Q: What does HSE06 on r²SCAN geometries give for Pb-doped β-Ga₂O₃ (C2/m, 8.33% of Ga sites substituted, 3.2×10²¹ cm⁻³) (periodic array of neutral dopants, site beside 6 O, at the undoped r2SCAN lattice, site symmetry m, no spin-orbit coupling) (remark: not checked against measurements)?
A: The net magnetisation per impurity atom is 1 Bohr magnetons, the local magnetic moment of Pb is 0.38 Bohr magnetons and the local magnetic moment on the neighbors of Pb is 0.59 Bohr magnetons.

Task: estimate the PBEsol on HSE06 geometries result for the Si_Hf–Mg_Hf center in m-HfO₂ (charge -1, spin 1/2, about C1 symmetry) (remark: this charge is never the stable one).
Answer: total net spin on hafnium atoms -0.01 electrons, total net spin on magnesium atoms 0.00 electrons, total net spin on oxygen atoms 1.01 electrons and total net spin on silicon atoms 0.00 electrons

Q: What does rev-vdW-DF2 give for CH₃NC(CH₂)N adsorbed on Al/Cu-terminated η2-CuAl(001) (axes b < c < a)?
A: The nearest surface Al distance from adsorbate C is 2.09 Å, the nearest surface Al distance from adsorbate N is 1.84 Å, the nearest surface Cu distance from adsorbate N is 2.01 Å, the d(C–C) in the adsorbate is 1.46 Å and the length of the longest C-N bond within the adsorbed species is 1.46 Å.

Task: estimate the harmonic transition-state theory on rev-vdW-DF2 result for H₂O* dissociating to OH* + H* on Ru(101̄5) at 1.2 chd/nm² (1.69 nm² cell, chd: 1,3-cyclohexadiene) (remark: this method missed its lab check on clean surfaces' barriers; any barrier to entering the layer is left out).
Answer: decadic logarithm of the reactive sticking coefficient at 300 °C in the absence of blocking by the layer -1.0

Task: estimate the r2SCAN meta-GGA result for Ga₂O₃ in R3̄c, no. 167 (corundum-type structure, in tension along [2-1-10], other stresses relaxed) (remark: this method missed its lab check; in r2SCAN an instability sets in before the peak).
Answer: tensile σ_ideal (first true-stress peak) 25.5 GPa and σ_ideal/E 0.085

Task: estimate the result of a mean-field microkinetic model on r²SCAN+rVV10//rev-vdW-DF2 (worse than guessing on published processes) for thermal ALD of Ni2Al3 on Al-terminated Ni2Al3(10-11) from Ni(tmeda)Cl2, then AlI3, then H2 (doses: 10 Pa for 2 s then 100 Pa for 10 s then 100 Pa for 10 s, with 5 s purges, tmeda: tetramethylethylenediamine) (remark: this model missed its lab check; the precursor already loosens a ligand as it lands; the model has no sink for the precursor's carbon, so any that stays limits growth; the precursor may be bound too weakly, as this method favours another spin; no growth of Ni2Al3; that may be false, as this functional puts deposition too far uphill).
Answer: net GPC (Al, 100 °C) 0.00 atoms/nm², net GPC (Ni, 100 °C) 0.00 atoms/nm², net GPC (Al, 200 °C) 0.00 atoms/nm², net GPC (Ni, 200 °C) 0.00 atoms/nm², net GPC (Al, 300 °C) 0.00 atoms/nm² and net GPC (Ni, 300 °C) 0.00 atoms/nm²

Q: What does RPBE give for a single Ti adatom at a type-A step edge (square microfacet) of Cu(111) (remark: the same calculation in r2SCAN+rVV10 missed its lab check on barriers; the adatom is metastable, as it's lower once it enters or rearranges the surface)?
A: The diffusion barrier for hops on the terrace above the step is 0.044 eV, the Ea for hopping along the step foot is 0.197 eV, the interlayer hopping barrier Ea, upper step edge → lower terrace is 0.815 eV, the ES barrier for descent by hopping, E_saddle(step) − E_saddle(terrace) is 0.772 eV, the Ea for step descent by exchange (initial state at the upper step edge) is 0.282 eV and the additional step-edge barrier for exchange descent, taken as descent saddle energy minus terrace saddle energy is 0.238 eV.

Q: What does r2SCAN meta-GGA give for a Zn atom (bonded to 4 O; 3.92 Å from the defect) at an O vacancy holding one H (charge +1; as H on metal; the missing O was bonded to 1 Ga and 3 Zn; nearest metals Zn at 1.9 Å, Ga at 2.0 Å, Zn at 2.0 Å, Zn at 2.4 Å and Zn at 3.1 Å) in amorphous Ga-Zn oxide (Ga:Zn = 1:5) (remark: such values missed their lab check; a learned potential made the glass)?
A: The C_Q(⁶⁷Zn) is 13.8 MHz and the quadrupolar asymmetry is 0.82.

Q: What does r²SCAN+rVV10 with HSE06 band edges give for I_Se in α-As₂Se₃ (on the 4e site with 2 As neighbours at a mean 2.43 Å, with the pure elements as reservoirs) (remark: not checked against measurements)?
A: The defect formation energy at mid-gap is 0.85 eV and the energetically most favorable charge state, Fermi level halfway between VBM and CBM is 1 e.

Task: estimate the result of a mean-field microkinetic model on optB88-vdW//rev-vdW-DF2 (worse than guessing on published processes) for plasma-free ALD of Co on Co(0001) from (C5H5)Co(CO)2 with sequential O₂ and NH₃ pulses (doses: 10 Pa for 2 s then 100 Pa for 10 s then 100 Pa for 10 s, with 5 s purges) (remark: this model missed its lab check; the model has no sink for the precursor's carbon, so any that stays limits growth).
Answer: lower limit of the ALD temperature window (scanned from 50 to 400 °C) 350 °C

Q: What does r2SCAN meta-GGA give for Si_Ge in alpha-quartz GeO₂ in P3₁21, no. 152 (charge 0, C2 symmetry, local vibrational mode: the 2nd highest of 10) (remark: may lie within the host's longitudinal optical band)?
A: The mode kinetic energy fraction on O at 1.63 Å from the defect Si atom (higher value of 2 such neighbors) is 0.32, the fractional contribution to the kinetic energy of the mode from one oxygen atom located 1.62 Å from the defect silicon is 0.23, the fraction of the mode's kinetic energy localized on the defect's Si atom is 0.21, the fraction of the mode's kinetic energy on an O atom 1.63 Å from the defect's Si (smaller fraction of 2 such atoms) is 0.03 and the angle between the c axis and the displacement of the defect Si atom is 69 °.

Task: estimate the PBEsol on r²SCAN geometries result for an Pd atom dissolved interstitially in amorphous Si₃N₄ (Fermi level at mid-gap) (remark: not checked against measurements; a learned potential made the glass; the guest binds to a flaw of the glass in some cells).
Answer: ground-state charge state 0.00 e

Q: What does rev-vdW-DF2 give for an ordered monolayer of the carboxylic acid C11H5F17O2 (R-COOH → RCOO* + H*, R = 1H,1H,2H,2H-perfluorodecyl, H* on a surface anion) on unmodified MgO (100) surface (remark: not checked against measurements; a small difference, which magnifies errors)?
A: The grafting energy per additional molecule between grafting densities of 2.84 and 3.25 nm⁻² (negative = favourable) is -2.5 eV and the grafting energy per additional molecule between grafting densities of 3.25 and 3.79 nm⁻² (negative = favourable) is -1.7 eV.

Q: What does ωB97X-D3(BJ) give for the transition state for the gas-phase abstraction reaction Al(C₂H₅)₃ + O → Al(C₂H₄)(C₂H₅)₂ + OH (triplet path)?
A: The breaking C–H bond length is 1.31 Å, the C-H Mayer bond order (breaking bond) is 0.55, the bond-forming O···H distance is 1.20 Å and the forming-bond O-H Mayer BO is 0.44.

Task: estimate the LAK on r²SCAN geometries result for SiGe (space group F-43m) doped with 3.7×10²⁰ cm⁻³ Mg occupying 1.56% of the Si sublattice (ordered alloy, periodic array of neutral dopants, at the undoped r2SCAN lattice, no spin-orbit coupling) (remark: not checked against measurements; its carriers are neither clearly free nor bound).
Answer: CBM energy of the doped crystal relative to the pristine CBM, after alignment at the host cores 0.033 eV, spectral weight retained by the conduction band edge 98 %, Mg character at the bottom of the conduction band 0.2 % and exchange splitting of the conduction band minimum (minority minus majority spin) 0.007 eV

Q: What does DLPNO-CCSD(T)/CBS//B3LYP-D4 plus ωB97M-V/SMD solvation give for the hydrolytic Si-O bond cleavage in SiH(SiH₃)₂-OH, representing silicon, by water in water (3 further explicit waters, in pure water, associative path) (remark: this method missed its lab check)?
A: The reactant-complex free energy at 25 °C, referenced to the free reactants is 15.4 kJ mol⁻¹, the G(first intermediate, adduct) − G(separated reactants) at 25 °C is 106.8 kJ mol⁻¹, the relative free energy at 25 °C of the adduct formed as the second intermediate, with the sum of the isolated reactants set to zero is 92.1 kJ mol⁻¹, the free energy of the third transition state (Si-O bond breaking) with respect to the isolated reactants at 25 °C is 94.3 kJ mol⁻¹ and the ΔG of the product complex vs. separated reactants (25 °C) is 15.2 kJ mol⁻¹.

Task: estimate the LAK ΔSCF on r²SCAN geometries result for a Zn atom (neighbours O at 1.92, 1.95 and 1.99 Å; H at 1.62 Å; nearest metal Zn at 2.92 Å; 1.62 Å from the defect) at an O vacancy holding two H (charge 0; as two H on metals; the missing O was bonded to 3 In and 1 Zn; nearest metals Zn at 1.9 Å, In at 2.1 Å, In at 2.2 Å, In at 2.8 Å and In at 3.0 Å) in amorphous oxide of In and Zn in the atomic ratio 1:1 (remark: not checked against measurements; a learned potential made the glass).
Answer: zinc 2p core-level binding energy minus its mean value in the film without defects 0.28 eV

Task: estimate the RPBE//r²SCAN+rVV10 result for the reaction N(surface) + 3/2 F2(g) → 3 F(surface) + 1/2 N2(g) on GaN(0001), with three F for every four top Ga atoms, after replacing 3.8 N per nm² by 3 F each (1.05 nm² cell) (remark: not checked against measurements; a rebuilt layer, which a real surface needn't reach; the polar slab has an unscreened field).
Answer: coverage-averaged reaction energy, 0 → this coverage -8.83 eV

Q: What does HISS give for interstitial O in hexagonal La2O3 in P-3m1 (net spin 0 μB at charge +2 and 1 μB at charge +1, in a metastable form at charge +1) (remark: one charge is never the lowest (negative U); this method missed its lab check)?
A: The trap level Et − Ev (1+/2+) is 1.77 eV and the trap depth Ec − Et (1+/2+) is 4.12 eV.

Task: estimate the HSE06 on r²SCAN geometries result for an O atom (bonded to 2 Ga and 1 Zn; 3.57 Å from the defect) at an O vacancy holding two H (charge +2; as one H on metal and a hydroxyl; the missing O was bonded to 3 Ga; nearest metals Ga at 1.9 Å, Ga at 2.0 Å, Ga at 2.1 Å, Zn at 3.0 Å and Ga at 3.1 Å) in amorphous oxide of Ga and Zn in the atomic ratio 5:1 (remark: such values missed their lab check; a learned potential made the glass).
Answer: C_Q(¹⁷O) 5.97 MHz

Q: What does HSE06 on r²SCAN geometries give for an O atom (bonded to 1 In, 1 Ga and 1 Zn; 2.84 Å from the defect) at an O vacancy with one H 2.9 Å away (charge -1; as H on metal; the missing O was bonded to 1 Ga and 2 Zn; the metals nearest to the vacant site are Ga at 1.5 Å, Zn at 1.7 Å, Zn at 1.8 Å, Zn at 2.7 Å and Ga at 3.3 Å) in amorphous 1:3:6 indium-gallium-zinc oxide (remark: such values missed their lab check; a learned potential made the glass; metals trap two of the electrons, and in HSE06 such forms are almost never as stable as charge +1)?
A: The C_Q(¹⁷O) is 4.80 MHz.

Task: estimate the HSE06 on r²SCAN+rVV10 geometries result for rock salt AlN with Li on 8.33% of the cation sites and Si on 16.7% of the cation sites (stress-free, one quasi-random Al36Si8Li4N48 cell) (remark: not checked against measurements).
Answer: valence band offset relative to the wurtzite phase (anion-aligned) -0.61 eV and conduction band minimum relative to that of the wurtzite phase, anion-aligned 0.19 eV

Q: What does rev-vdW-DF2 give for SiH₂CH₃* on Ni–Si-terminated NiSi(111) with 1.9 preadsorbed Cp groups per nm² (1.54 nm² cell) (remark: this method missed its lab check on clean surfaces; the clean surface's cell may differ in width)?
A: The E_ads − E_ads(clean surface), positive if weaker is 0.00 eV.

Q: What does DFT-LDA give for wurtzite GaN with Zn on 8.33% of the cation sites and Zr on 8.33% of the cation sites ((0001) film at +2% biaxial strain, one quasi-random Ga40Zn4Zr4N48 cell, uniform polarization reversal through the layered hexagonal structure) (remark: the same calculation in r2SCAN+rVV10 missed its lab check; real films switch at far lower fields)?
A: The ideal coercive field from the steepest point of the switching energy profile, forward is 29.8 MV/cm and the Ec,int from the path's maximum slope, backward direction is 30.1 MV/cm.

Task: estimate the RPBE//rev-vdW-DF2 result for Al(C₂H₅)(ads) on RuAl(110) with Al/Ru termination (remark: the same calculation in rev-vdW-DF2 missed its lab check).
Answer: reaction energy of formation from solid aluminum, gaseous CH₄ and gaseous H₂ 0.35 eV

Task: estimate the harmonic transition-state theory on r²SCAN+rVV10//rev-vdW-DF2 result for the reaction SiH3N(CH3)2* → SiH2N(CH3)2* + H* on Si-terminated PtSi(011) (axes b < a < c) precovered with 3.8 N(CH3)2 per nm² (1.58 nm² cell) (remark: the same calculation in rev-vdW-DF2 missed its lab check on clean surfaces' barriers; any barrier to entering the layer is left out; may be too fast, as any rise to the separated fragments isn't counted).
Answer: decadic logarithm of the reactive sticking coefficient at 300 °C in the absence of blocking by the layer -2.6

Task: estimate the r²SCAN+rVV10 result for the reaction Si-H + HBr → Si-Br + H2 of one molecule with one Si-H bond in hydrogenated amorphous silicon (a-Si:H) containing 10% hydrogen (H₁₂Si₁₀₈ supercell) (at one 1.5 Å bond picked as typical, with the attacked Si bonded to H at 1.50, Si at 2.38, Si at 2.39 and Si at 2.41 Å, and the leaving H to 1 Si) (remark: a learned potential made the glass; some cells of the glass have a lower form).
Answer: zero-point correction ΔE_ZPE for the intact molecule adjacent to the bond before reaction (vs. isolated molecule and pristine glass) 0.04 eV, zero-point energy (ZPE) contribution to the transition state energy, referenced to the isolated molecule and the empty glass 0.02 eV and zero-point contribution to the reaction energy (referenced to the isolated molecule and the empty glass, by-product in the gas phase) -0.07 eV

Task: estimate the r2SCAN meta-GGA result for Sn-substituted cubic BN (F-43m) ([Sn] = 5.3×10²¹ cm⁻³, 6.25% of B sites) (periodic array of neutral dopants, at the undoped r2SCAN lattice, no spin-orbit coupling) (remark: the same calculation in HSE06 missed its lab check).
Answer: calculated band gap change of the undoped host at the same electron concentration in a jellium background -0.047 eV, m*_opt (undoped host + jellium, same electron concentration) 0.478 m_e and unscreened ħω_p (undoped host, same electron count, jellium background) 3.91 eV

Q: What does transition-state theory on RPBE with PBEsol's prefactor give for the Cu monomer on Al(111) with a quarter of the first-layer atoms replaced by Co (remark: not checked against measurements; the adatom is partly embedded, or the surface buckles under it; the clean slab's structure differs between functionals; the added element's arrangement is assumed; the prefactor is assumed, and may be tenfold off)?
A: The exchange frequency per pathway with a surface atom at 25 °C is 3.8e-11 s⁻¹, the exchange frequency per pathway with a surface atom at 100 °C is 1.6e-06 s⁻¹, the exchange frequency per pathway with a surface atom at 250 °C is 0.30 s⁻¹ and the exchange frequency per pathway with a surface atom at 400 °C is 250 s⁻¹.

Task: estimate the DD-r²SCAN result for N_B in h-BN in P6₃/mmc, no. 194 (net spin 0 μB at charge +2 and 1 μB at charge +1).
Answer: mass-weighted structural difference ΔQ = (Σ mi ΔR_i²)^½ between charge states +2 and +1 0.49 amu^½ Å and largest atomic displacement between the +2 and +1 charge states 0.05 Å

Task: estimate the r²SCAN+rVV10 result for the etch step (*Ge)GeF3 → *GeF + GeF2(g) (GeF2 leaving; once the site has reacted with 2 F2) on Si0.5Ge0.5(100)-(2×1), with one F on each dimer atom (1.22 nm² cell) (remark: this method missed its lab check on desorption; one random arrangement of the alloy; other bonds change too).
Answer: ΔEr for forming the separated products 1.56 eV and desorption energy of the volatile product 0.73 eV

Q: What does r²SCAN on r²SCAN+rVV10 geometries give for a free-standing ZrO₂ slab (parent phase: polar orthorhombic Pca21, orientation: (010), cation layers: 6) (polar axis c, 2×1 cell, bare, doped with 1 Si for Zr per 54 Å² cell, dopants in the second cation layer) (remark: the same calculation in r2SCAN+rVV10 missed its lab check)?
A: The E_seg(Si) relative to a mid-film site (negative means segregation is preferred) is -0.043 eV per Si.